Calculated properties

Ga2BPAs2 (Imm2), +1% biaxial strain in the (001) plane by r²SCAN → volume per atom 18.8 Å³ per atom
In4ZrTe4 (P-1, No. 2), ε_[001] = +2%, uniaxial by N12 → volume per atom 30.6 Å³ per atom
Lu2ScO2 (I4/mmm), on the lattice of Lu2BiO2 by r²SCAN → polycrystalline Poisson's ratio ν (Hill average) 0.276, v_L (polycrystal) 3.212 km/s, polycrystalline transverse sound velocity 1.788 km/s, θ_D^el 222.1 K
Ni5CuAl4 (P4/mmm) by N12 → electronic DOS in a window of about ±0.2 eV centered on the Fermi energy 0.437 states/eV per atom